Calculated properties

At the r2SCAN ΔSCF level, P on Si's site next to interstitial O in 4H-SiC (P63mc) (4H polytype, charge +1, on the Si site with 4 C at 1.88 to 1.89 Å and the C site with 4 Si at 1.88 to 1.90 Å, atom: C with 1 O at 1.40 Å, 1 P at 1.78 Å and 2 Si at 1.87 to 1.91 Å, 1.4 Å from the defect) (remark: such values missed their lab check) shows a ΔE_B(C 1s) relative to the same site in the perfect lattice of 2.20 eV, a C 1s BE shift referenced to the mean over C sites in the pristine host of 2.17 eV, an initial-state component of the carbon 1s XPS chemical shift, referenced to the same crystallographic site in the defect-free host of 2.02 eV and a final-state term of the C 1s CLS (referenced to the equivalent site in the defect-free bulk) of 0.18 eV.

According to LAK on r2SCAN geometries, an In atom (bonded to 5 O; 3.22 Å from the defect) at an O vacancy (charge +2; the missing O was bonded to 3 In and 1 Ga; nearest metals In at 2.0 Å, In at 2.4 Å, In at 2.7 Å, Ga at 2.9 Å and In at 3.2 Å) in amorphous In-Ga-Zn-O (In:Ga:Zn = 4:2:3) (remark: such values missed their lab check, which had only other elements; a learned potential made the glass) has a C_Q (e²qQ/h) of ¹¹⁵In of -209 MHz.

According to rev-vdW-DF2, the band of the Si-H stretch of SiH bonded to two Ge and Si (one mode per cell) at the reacting site after the step Si-H* + Hf(NMe2)4 → Si-Hf(NMe2)3* + HNMe2 on hydrogen-covered (100) face of Si0.5Ge0.5 (2×1 phase, one H bound to each dimer atom) (1.2 nm² cell) (remark: one random arrangement of the alloy; the product may have lower forms) has a harmonic frequency of 2059 cm⁻¹.

According to HSE06 hybrid DFT, vacancy-compensated Yb-doped Pca2₁ HfO2, Yb on 18.8% of cation sites and vacancies on 4.69% of O sites (stress-free, one quasi-random Hf26Yb6O61 cell, single domain, axis 1 the long one and 3 along the polarization as counted from fluorite) (remark: not checked against measurements; the polar phase is strongly distorted; a more distorted form of the stress-free polar phase is lower) has a piezoelectric charge constant d33 of 0.5 pm/V, a piezoelectric charge constant d31 of 2.2 pm/V, a piezoelectric charge constant d32 of -1.2 pm/V, a piezoelectric charge constant d15 of 5.7 pm/V, a piezoelectric charge constant d24 of 11.4 pm/V and an effective piezoelectric coefficient d33,f of a clamped film along c of 0.63 pm/V.

At the HSE06-D3(BJ)//r2SCAN+rVV10 level, HfCl4 adsorbed on a full inhibitor layer of acetylacetone (enol) (bound by Hacac + OH* → C5H7O2* + H2O; 3.1 per nm²), less one molecule per cell, on a-Ta2O5 with a surface OH coverage of 4.7 per nm² (1.27 nm² cell) (remark: not checked against measurements; one patch of a glass that a learned potential made; the slab has a lower form) shows a molecular E_ads, negative for exothermic adsorption of -2.72 eV.

According to r2SCAN on r2SCAN+rVV10 geometries, a Cl atom (in Cl4W; bonded to W; Cl-W 2.29 Å; one of 2 alike) of the adsorbed product of the step O-H* + WCl5 → O-WCl4* + HCl on α-cristobalite SiO2(101) with 4.9 Q³ silanols/nm² (coverage 0.61 per nm²) (remark: the product may have lower forms) has an initial-state Bader charge of Cl (no core hole) of -0.46 e, a QTAIM charge of Cl in the presence of the core hole, including the hole's charge of 0.11 e and a number of electrons gained by the adsorbate on core-hole formation from Bader analysis, which overestimates the charge transfer of 0.14.

At the HSE06 on r2SCAN geometries level, an O atom (bonded to 2 Ga and 1 Zn at 1.86 to 1.99 Å) in low-density amorphous InGaZnO4 (4.75 g/cm³) (defect-free, quenched sample 7) (remark: such values missed their lab check; a learned potential made the glass) shows a ¹⁷O C_Q of 5.16 MHz.

At the TASK on r2SCAN geometries level, SiGe (F-43m) with C on 3.12% of the Si sites (7.3×10²⁰ cm⁻³) (ordered alloy, periodic array of neutral dopants, at the undoped r2SCAN lattice, no spin-orbit coupling) (remark: not checked against measurements; other states lie between the host-like edges) shows a computed E_LUMO − E_HOMO of the doped cell over the sampled k-points of 0.867 eV.

At the r2SCAN meta-GGA level, an In atom (bonded to 6 O; 3.69 Å from the defect) at interstitial H (charge -1; as H on metal; nearest metals In at 1.8 Å, Zn at 1.8 Å, In at 2.8 Å, Zn at 2.8 Å and Zn at 3.0 Å) in amorphous In-Ga-Zn-O (In:Ga:Zn = 3:1:2) (remark: such values missed their lab check, which had only other elements; a learned potential made the glass; usually not the lowest form at this charge; includes a lasting rearrangement of the glass) shows a C_Q (e²qQ/h) of ¹¹⁵In of -65 MHz and an electric-field-gradient (EFG) asymmetry η of 0.85.

According to optB88-vdW//r2SCAN+rVV10, the reaction O-H* + Hf(NMe2)4 → O-Hf(NMe2)3* + HNMe2 (Hf(NMe2)4 = tetrakis(dimethylamido)hafnium) at a full inhibitor layer of iodoethane (bound by EtI → C2H5* + I*; 1.7 per nm²) on a-HfO2 with a surface OH coverage of 6.7 per nm² (1.19 nm² cell) (remark: not checked against measurements; one patch of a glass that a learned potential made; other bonds change too) has an apparent barrier (transition state vs. separated reactants) of -1.78 eV, a ΔE_TS, inhibited minus uninhibited surface, each at its best site of 0.23 eV, a reaction energy before product desorption, relative to the separated reactants of -2.48 eV and an energy of the separated products relative to the separated reactants of -1.38 eV.

At the r2SCAN+rVV10 level, free-standing monolayer h-BN with a four-atom hole (one N and its three neighbours) whose 6 rim atoms each carry one H, plus one adsorbed Hf atom (where it lands, in a periodic sheet of 74 atoms) shows an ε_HOMO relative to E_vac on the atom's side of -3.83 eV and a lowest unoccupied eigenvalue aligned to the electrostatic vacuum potential on the atom's side of -2.37 eV.

At the r2SCAN+rVV10 level, polar orthorhombic (Pca21) HfO2 with Sr on 3.12% of the cation sites and compensating vacancies on 1.56% of the O sites ((111) film at 0% biaxial strain, one quasi-random Hf31SrO63 cell) shows a Q_Bader(Sr), mean of 1.59 e, a Q_Bader(Hf), mean of 2.73 e and a Q_Bader(O), mean of -1.37 e.

According to optB88-vdW//rev-vdW-DF2, the dissociation of CH4* into CH3* and H* on the Si-terminated HfSi(210) surface (lattice parameters b < c < a) (remark: not checked against measurements) has a ΔE_r (each adsorbed species calculated separately) of 0.64 eV.

According to HSE06 hybrid DFT, interstitial H in 1T-HfS2 (P-3m1) has a highest stable charge state of 1 e and a lowest charge state that is stable of -1 e.

At the RPBE//rev-vdW-DF2 level, OH on CH2CHCH2-precovered Rh(111) (3.0 CH2CHCH2/nm²) (1.01 nm² cell) (remark: the same calculation in rev-vdW-DF2 missed its lab check on clean surfaces) shows a formation energy relative to H2O(g) and H2(g) of 0.76 eV and a coverage-induced change in adsorption energy from the clean surface (positive if weaker) of 0.23 eV.

According to ωB97M-V//ωB97X-D3(BJ), gaseous CFBr (name: bromofluoromethylene) has a change in cation energy upon geometry optimization from the neutral structure of -0.75 eV and an anion energy change on optimisation from the neutral molecule's geometry of -0.45 eV.

According to harmonic transition-state theory on RPBE//rev-vdW-DF2, the reaction MoCp(CO)2(NO)* → MoCp(CO)2* + NO* on Mo(110) precovered with 11.4 H per nm² (1.75 nm² cell) (remark: only an estimate, as no saddle converged; may be too fast, as any rise to the separated fragments isn't counted) has a log10 of the probability of reaction per impinging gas molecule at 300 °C, provided the layer does not block it of 0.0.

At the scalar-relativistic MP2 level, the zinc–mercury neutral-atom pair in isolation (lowest electronic state found, head-on collision, by centre-of-mass energy) (remark: not checked against measurements) shows a distance of closest approach r_0 at E = 1 eV of 2.223 angstrom, a distance of closest approach r_0 at E = 3 eV of 1.971 angstrom, a distance of closest approach r_0 at E = 10 eV of 1.688 angstrom, a distance of closest approach r_0 at E = 30 eV of 1.432 angstrom, a distance of closest approach r_0 at E = 100 eV of 1.156 angstrom and a distance of closest approach r_0 at E = 300 eV of 0.909 angstrom.

According to LAK on r2SCAN geometries, β-Ga2O3 (C2/m) with Si on 4.17% of the Ga sites (1.6×10²¹ cm⁻³) (periodic array of neutral dopants, site beside 4 O, at the undoped r2SCAN lattice, site symmetry m, no spin-orbit coupling) (remark: not checked against measurements) has a Fermi energy measured from the bottom of the conduction band in the dopant-free host with as many added electrons and a uniform neutralizing background of 1.343 eV.

At the r2SCAN+rVV10//rev-vdW-DF2 level, OCHNCHO* → OCHNCO* + H* on Cu(111) (remark: not checked against measurements) shows a ΔE_r (each adsorbed species calculated separately) of 0.86 eV.

According to DFT (PBEsol), Zn-doped, O-deficient tetragonal HfO2 (P42/nmc) with Zn on 9.38% of cation sites and compensating vacancies on 4.69% of O sites (stress-free, one quasi-random Hf29Zn3O61 cell) (remark: the same calculation in r2SCAN+rVV10 missed its lab check; the tetragonal cell is distorted, and is tetragonal only on average) has an energy referenced to the polar Pca21 structure of -33.1 meV per formula unit.

According to r2SCAN meta-GGA, aluminum (Fm-3m) (in shear on (111) along [11-2], other stresses relaxed) has a volumetric strain at a shear strain of 1.4% of 0.0 %, a volumetric strain at a shear strain of 3.5% of 0.1 %, a volumetric strain at a shear strain of 7% of 0.4 %, a volumetric strain at a shear strain of 10.5% of 0.7 % and a volumetric strain at a shear strain of 14% of 1.1 %.

According to LAK ΔSCF on r2SCAN geometries, a Ga atom (neighbours O at 1.84, 1.84 and 1.87 Å; H at 1.61 Å; nearest metal Zn at 3.19 Å; 1.61 Å from the defect) at an O vacancy holding two H (charge 0; as two H on metals; the missing O was bonded to 2 Ga and 1 Zn; nearest metals Zn at 1.9 Å, Ga at 1.9 Å, Ga at 2.1 Å, Ga at 3.0 Å and Ga at 3.1 Å) in amorphous In-Ga-Zn-O (In:Ga:Zn = 1:1:4) (remark: not checked against measurements; a learned potential made the glass; includes a lasting rearrangement of the glass) has an E_B(Ga 2p) − ⟨E_B(Ga 2p, defect-free film)⟩ of -0.15 eV.

According to r2SCAN + Boltzmann transport with a constant mean free path, the rhodium selenide Rh3Se8 (R-3) (r2SCAN structure) (remark: not checked against measurements) has a transverse ordinary magnetoresistance Δρ/ρ_0 (three-axis mean, B × mean free path = 100 T·nm) of 0.63 %, a transverse ordinary magnetoresistance Δρ/ρ_0 (three-axis mean, B × mean free path = 1000 T·nm) of 31 %, a three-axis-averaged longitudinal orbital magnetoresistance at Bλ = 100 T·nm of 0.42 % and a three-axis-averaged longitudinal orbital magnetoresistance at Bλ = 1000 T·nm of 12 %.

According to r2SCAN meta-GGA, the Y-Pd-Al compound YPd2Al (P63/mmc) (r2SCAN structure) has a ballistic conductance per unit area across the (0001) plane of 0.513 ×10¹⁵ S/m², a ballistic conductance per unit area across the (10-10) plane of 0.692 ×10¹⁵ S/m², a ballistic conductance per unit area across the (11-20) plane of 0.670 ×10¹⁵ S/m² and a ballistic conductance per unit area across the (10-11) plane of 0.681 ×10¹⁵ S/m².

At the PBE0-D3(BJ)//ωB97X-D3(BJ) level, H atom loss from gaseous MoO2H to form MoO2 (remark: not checked against measurements) shows a BDE at 0 K of 2.92 eV.

At the r2SCAN meta-GGA level, an In atom (bonded to 6 O; 2.76 Å from the defect) at interstitial H (charge +1; as a hydroxyl; nearest metals In at 2.8 Å, Ga at 2.9 Å, In at 2.9 Å, In at 3.1 Å and In at 3.1 Å) in non-crystalline In-Ga oxide of metal composition In:Ga = 3:1 (remark: such values missed their lab check, which had only other elements; a learned potential made the glass; includes a lasting rearrangement of the glass) shows a C_Q (e²qQ/h) of ¹¹⁵In of -175 MHz and an electric-field-gradient (EFG) asymmetry η of 0.63.

At the r2SCAN+rVV10 level, the reaction AlMe3 → C3H8Al* + H* (by C-H scission; AlMe3 = trimethylaluminium) at a full inhibitor layer of acetic acid (bound by AcOH → C2H3O2* + ½ H2; 7.6 per nm²), less one molecule per cell, on clean (0001) surface of ruthenium (1.57 nm² cell) (remark: an unconfirmed saddle; the inhibitors move aside, over an unknown barrier) shows a reacting C–H bond distance at the saddle point of 1.60 angstrom, a reacting H–Ru bond distance at the saddle point of 1.64 angstrom and a reacting C–Ru bond distance at the saddle point of 2.28 angstrom.

At the DD-PBE0 on HSE06 geometries level, Fe(Al) in corundum (aluminum oxide) (charge -1, spin 2, about C1 symmetry) shows an integrated spin density summed over all Al sites of 0.01 electrons, an integrated spin density summed over all Fe sites of 3.69 electrons and an integrated spin density summed over all O sites of 0.30 electrons.

According to ωB97X-D3(BJ), gaseous YMe2 (name: dimethylyttrium) has an Y(center)–C(ligand) distance of 2.327 angstrom and a C–Y–C angle of 114 deg.

According to PBE0-D3(BJ)//ωB97X-D3(BJ), the gas-phase dissociative ionization e⁻ + RhI3 → RhI2⁺ (rearranged) + I + 2 e⁻ (remark: not checked against measurements; includes a large, rough spin-orbit shift; a ground state's spin is unsure) has a thermodynamic threshold (T = 0 K) of 10.34 eV.

According to binary-encounter-Bethe (BEB) theory on Hartree-Fock orbitals with an ωB97M-V threshold, gaseous SiFClBr2 (name: dibromochlorofluorosilane) (remark: not checked against measurements) has an electron collisional ionisation rate coefficient in a Maxwellian plasma with kT_e = 2 eV of 2e-16 m³/s, an electron collisional ionisation rate coefficient in a Maxwellian plasma with kT_e = 3 eV of 2.1e-15 m³/s, an electron collisional ionisation rate coefficient in a Maxwellian plasma with kT_e = 5 eV of 1.6e-14 m³/s and an electron collisional ionisation rate coefficient in a Maxwellian plasma with kT_e = 10 eV of 8.8e-14 m³/s.